Calculated properties

[PBEsol on HSE06 geometries] monoclinic hafnium oxide, (Cuᵢ–Lu_{Hf}) defect complex, charge -1, spin 1/2, about C1 symmetry, nucleus: Hf with 7 O at 2.03 to 2.28 Å, 4.31 Å from the atom with the most spin (remark: hardly checked against measurements for such a metal; this charge is never the stable one; the orbital term is left out, and may be large; the isotropic part lacks core polarization): A_iso(¹⁷⁷Hf) = 46.9 MHz, ¹⁷⁷Hf anisotropic hyperfine parameter b (A∥ = a + 2b) = 1.36 MHz